DFT results

At the harmonic transition-state theory on RPBE//rev-vdW-DF2 level, the reaction TiF4* + AlCl2* → AlCl2F* + TiF3* on Al-terminated Al3Ti(110) shows a log10 of the forward reaction rate per site in s⁻¹ at unit coverages and 200 °C of 6.3, a log10 of the forward reaction rate per site in s⁻¹ at unit coverages and 300 °C of 7.4, a log10 of the forward reaction rate per site in s⁻¹ at unit coverages and 400 °C of 8.2 and a log10 of the backward rate constant in site⁻¹ s⁻¹ at 300 °C and unit coverages of 10.4.

According to scalar-relativistic r2SCAN, a neutral Mg atom interacting with a neutral Ca atom in vacuum (lowest-energy electronic solution found) has an energy difference ΔE between the second-lowest and lowest electronic configurations found at a separation of 1.4 Å of 0.85 eV, an energy difference ΔE between the second-lowest and lowest electronic configurations found at a separation of 1.5 Å of 0.88 eV, an energy difference ΔE between the second-lowest and lowest electronic configurations found at a separation of 1.6 Å of 0.83 eV, an energy difference ΔE between the second-lowest and lowest electronic configurations found at a separation of 1.8 Å of 0.61 eV, an energy difference ΔE between the second-lowest and lowest electronic configurations found at a separation of 2 Å of 0.29 eV and an energy difference ΔE between the second-lowest and lowest electronic configurations found at a separation of 2.2 Å of 0.05 eV.

At the r2SCAN+rVV10 level, wurtzite GaN with 16.7% Ca and 16.7% Ge on the cation sublattice (no applied stress, one quasirandom Ga32Ca8Ge8N48 supercell, single-domain homogeneous reversal by way of the h-BN-type structure) (remark: not checked against measurements) shows an energy barrier to polarisation reversal, ΔEb of 392.3 meV per formula unit, an energy difference between the reversed and initial states at fixed dopant positions of -1.9 meV per formula unit and a spontaneous polarisation along c, taken as half the switched charge of 125.4 μC/cm².

According to r2SCAN+rVV10//rev-vdW-DF2, the reaction Al(CH3)2(Cp)* → Al(CH3)(Cp)* + CH3* on Al/Co-terminated CoAl(110) (remark: this method puts whole depositions too far uphill; the slab's lower magnetic state isn't used) has a ΔE_rxn (species adsorbed separately) of -1.51 eV.

At the transition-state theory on ωB97M-V//r2SCAN+rVV10 level, the reaction MoCl4* + H2 → MoHCl3* + HCl on amorphous HfO2 with 6.7 OH per nm², carrying the product of MoCl5 → MoCl4* + Cl* (1.19 nm² cell, gas at 10 Pa) (remark: not checked against measurements; one patch of a glass that a learned potential made) shows a kB T² d ln k/dT for the reaction from the adsorbed state at 250 °C of 1.29 eV, a log10 of the forward rate constant from the adsorbed state (s⁻¹) at 250 °C of -1.8, a base-10 logarithm of the reverse rate coefficient in s⁻¹ at 250 °C of 9.0, an Arrhenius activation energy for product desorption into the gas phase at 250 °C of 0.29 eV, a base-10 logarithm of the product desorption rate constant in s⁻¹ at 250 °C of 12.3 and a log10 of the reaction probability per impingement at T = 250 °C of -15.1.

At the r2SCAN on r2SCAN+rVV10 geometries level, a surface Si atom (bonded to 3 Co and 3 Si, and to Co of the adsorbate; 0.1 Å above the adsorbate-free surface's top heavy atom) beside intact adsorbed CoCp(CO)2 on adsorbate-free CoSi2(111) cut to expose an intact Si-Co-Si sandwich layer (adsorbed at an areal density of 0.91/nm²) (remark: partly dissociated, with a bond stretched by over 18%) shows a Bader charge on Si in the ground state of 0.52 e and a Si Bader charge (core-hole state, incl. hole charge) of -0.40 e.

At the ωB97M-V//ωB97X-D3(BJ) level, the gas-phase dissociation dmbd⁺ → CH3C(CH2)C(CH2)2⁺ + H (parent molecule: 2,3-dimethyl-1,3-butadiene) (remark: not checked against measurements) shows a dissociation energy D_0 of 3.18 eV.

At the PBEsol (partly with r2SCAN force constants) + T-matrix and Boltzmann transport level, an interstitial N atom (N_i) in c-Si (q = +1, n_def = 1 × 10²⁰ cm⁻³, no scattering by free carriers) (remark: the same calculation in r2SCAN missed its lab check on dopants that give free carriers; from a small supercell, whose images affect the defect strongly; rough, as an atom is too loosely held to be harmonic) shows a lattice thermal conductivity κL at 200 K of 78.6 W/(m·K), a lattice thermal conductivity κL at 400 K of 44.8 W/(m·K) and a lattice thermal conductivity κL at 600 K of 32.1 W/(m·K).

At the DFT-HSE06 level, H_i in a-In-Zn-O (In:Zn = 1:2) (mean over 8 sites with 1 In + 1 Zn around the site, Fermi level at the conduction band minimum, against ½H2) (remark: a learned potential made the glass; not checked against measurements; some of its traps are shallow in r2SCAN, and may ionise in a larger cell) shows a defect formation energy for q = -1, with only the hydride counted at q = -1 of 1.31 eV.

At the transition-state theory on optB88-vdW//r2SCAN+rVV10 level, the reaction HfCp(NMe2)3 → C11H22HfN3* + H* (by C-H scission; HfCp(NMe2)3 = (cyclopentadienyl)tris(dimethylamido)hafnium) at a full inhibitor layer of benzaldehyde (bound by benzaldehyde → C7H5O* + ½ H2; 2.5 per nm²) on Ru (0001), bare (supercell area 1.57 nm², p_gas = 10 Pa) (remark: not checked against measurements; with estimated vibrations) shows a kB T² d ln k/dT for the reaction from the adsorbed state at 250 °C of 1.12 eV, a log10 of the forward rate constant from the adsorbed state (s⁻¹) at 250 °C of -2.4 and a log10 of the reaction probability per impingement at T = 250 °C of -11.3.

According to scalar-relativistic r2SCAN, an isolated pair of neutral Cl and Sn atoms (lowest electronic state found, spin-unrestricted) has a S² expectation value at an internuclear distance of 0.25 Å of 0.75, a S² expectation value at an internuclear distance of 0.3 Å of 0.75, a S² expectation value at an internuclear distance of 0.35 Å of 0.75, a S² expectation value at an internuclear distance of 0.4 Å of 0.75, a S² expectation value at an internuclear distance of 0.45 Å of 3.75 and a S² expectation value at an internuclear distance of 0.5 Å of 3.76.

According to r2SCAN+rVV10 with PBEsol's Born charges and ε∞, a perovskite SrTiO3 supercell of 4 formula units with 1 Sr replaced by Bi and another 1 by Na (0 K clamped monodomain response, lowest-energy atomic arrangement found, zero-stress geometry in Pm, axes apc ≤ bpc ≤ cpc) (remark: this method missed its lab check; the cell is polar, so this may be a frozen ferroelectric's response; omits the quantum motion that keeps real SrTiO3 non-polar) has a relative permittivity εr in the b direction from the D–E chord between ±1 MV/cm of 71.9, a P(1 MV/cm) − P(0) along b of 6.28 μC/cm² and an energy storage density at 1 MV/cm along b of 3.02 J/cm³.

According to r2SCAN on HSE06 geometries, interstitial Si in zinc-blende SiGe (F-43m) (an ordered alloy, charge -1, spin 1/2, about C1 symmetry, nucleus: Ge with 2 Ge at 2.39 to 2.59 Å and 2 Si at 2.53 to 2.55 Å, part of the defect and with the most spin) (remark: the state is in doubt; probably depends on the cell's size) has a Voronoi atomic spin population ρ of 0.144 electrons.

At the r2SCAN+rVV10 level, a freestanding rutile-type TiO2 (P42/mnm) nanosheet with (110) faces and a thickness of 2 cation layers (unpassivated) (remark: not checked against measurements) shows a γ_surf (mean of both faces) of 0.7 J/m2 and an absolute value of the vacuum-level discontinuity across the film of 0.00 eV.

According to r2SCAN ΔSCF on r2SCAN+rVV10 geometries, a C atom (in C6H16HfN2; bonded to 3 H and N; one of 2 alike) of the adsorbed product of the step O-Hf(NEtMe)3* + H → O-Hf(NEtMe)2* + HNEtMe (earlier: Hf(NEtMe)4 binds at O-H and loses NEtMe as HNEtMe) on (101) surface of α-cristobalite SiO2 with a single-silanol density of 4.9 nm⁻² (adsorbed at an areal density of 0.61/nm²) (remark: not checked against measurements; the product may have lower forms) has a C 1s core-level shift relative to C bonded to 3 H and one N in gas-phase Hf(NEtMe)4 of 0.15 eV, a C 1s core-level shift in the initial-state approximation, referenced to C bonded to 3 H and one N in the free Hf(NEtMe)4 molecule of 0.51 eV and a C 1s core-level shift (final-state part only) vs. C bonded to 3 H and N in gas-phase tetrakis(ethylmethylamino)hafnium of -0.36 eV.

According to B2GP-PLYP-D3(BJ)//ωB97X-D3(BJ), the gas-phase dissociative ionization e⁻ + SiMe3(NCO) → SiMe2(NCO)⁺ + CH3 + 2 e⁻ (remark: not checked against measurements) has a 0 K thermochemical threshold energy of 10.37 eV.

At the HSE06 + transition-state theory with r2SCAN prefactors level, an O vacancy holding two H in amorphous In-Zn oxide (In:Zn = 1:1) (mean over sites) (remark: a learned potential made the glass; not checked against measurements; a larger cell would probably lower r2SCAN's barrier at most sites) shows a decimal logarithm of the per-second rate of the lowest-barrier step from two metal-bonded H to one metal-bonded H plus a hydroxyl group at 100 °C, charge 0 of -0.3, a decimal logarithm of the per-second rate of the lowest-barrier step from two metal-bonded H to one metal-bonded H plus a hydroxyl group at 250 °C, charge 0 of 3.4 and a decimal logarithm of the per-second rate of the lowest-barrier step from two metal-bonded H to one metal-bonded H plus a hydroxyl group at 400 °C, charge 0 of 5.6.

At the scalar-relativistic MP2 level, an isolated Sc⁰–Sc⁰ atom pair (collision: head-on, energy: CM frame, electronic state: lowest found) (remark: not checked against measurements) shows a minimum internuclear distance at a collision energy of 3000 eV of 0.321 angstrom.

According to HSE06 on r2SCAN geometries, the vacancy-type Frank partial dislocation in GaAs (F-43m, #216) (b = 1/3⟨111⟩, line direction ⟨110⟩, stacking fault on (111), lowest-energy core structure found, dislocation dipole array with core separation 18 Å) (remark: this method missed its lab check) has a highest occupied level relative to the bulk VBM, over both cores (bulk band gap 1.36 eV) of 0.10 eV and an energy of the lowest empty state with respect to the top of the bulk valence band, taken over both cores, at a bulk energy gap of 1.36 eV of 1.22 eV.

According to DFT-PBEsol, wurtzite GaN with Mg on 16.7% of the cation sites and Ge on 16.7% of the cation sites (stress-free, one quasi-random Ga32Mg8Ge8N48 cell, single domain) (remark: the same calculation in r2SCAN+rVV10 missed its lab check) has a d33 of 3.6 pm/V, a d31 of -1.8 pm/V, a d15 of -3.6 pm/V and a d33,f (clamped film, along c) of 2.59 pm/V.

At the r2SCAN-D4//PBE0-D3(BJ) level, the gas-phase reaction InCl2(NHMe) → InHCl2 + HN=CH2 (remark: not checked against measurements) shows a ΔH‡_298K for a single step of 151.0 kJ mol⁻¹.

According to a mean-field microkinetic model on rev-vdW-DF2 (worse than guessing on published processes), thermal ALD of Rh on Rh(111) using Rh(acac)(CO)2 and N2H4 (doses: 10 Pa for 2 s then 100 Pa for 10 s, with 5 s purges, acac: acetylacetonate) (remark: this model missed its lab check; the model has no sink for the precursor's carbon, so any that stays limits growth; rests on which adsorbates are assumed to crowd each other; the precursor may go on decomposing, so the real window may end far lower; the film may be impure) has an ALD window start temperature (temperature scan 50 to 400 °C) of 250 °C.

At the r2SCAN+rVV10 level, pyridine adsorbed on fluorinated wurtzite ZnO(10-10), with 11.9 F per nm² (intact molecule, surface coverage 0.75 nm^-2) (remark: not checked against measurements; the surface is metastable, as it has a lower form; a bond of the surface opens) shows a binding energy to the surface (negative if bound) of -1.53 eV.

At the DFT-PBEsol level, the step along [1-10] on the (110) surface of NiAl (Pm-3m) (unreconstructed, one layer high, from the vicinal (5 5 -1) surface with terraces 14.3 Å wide, lowest-energy edge termination in PBEsol at midway chemical potentials, whose least coordinated atom is Al with 7 neighbours, with 0.5 more Al atoms per period than the crystal and its terraces would have, mean over the Ni atoms with 10 neighbours within 2.98 Å) shows an outward relaxation perpendicular to the vicinal surface relative to the bulk-terminated position of -0.11 angstrom, a mean signed deviation of bond lengths from their bulk values of -1.4 % and an occupied d-band center relative to the Fermi level of -1.97 eV.